{"formula": "low-cristobalite SiO2(101) (single-silanol coverage: 4.9 nm⁻²)", "case": "band of the antisymmetric Si-O stretch of O bonded to two Si (one mode per cell) at the reacting site after the step O-H* + SiMe3(NMe2) → O-SiMe3* + HNMe2, 1.6 nm² cell", "xc": "GGA-PBEsol", "remark": "not checked against measurements; the product may have lower forms", "infrared intensity (per cell, field normal to the surface) [km/mol]": 310}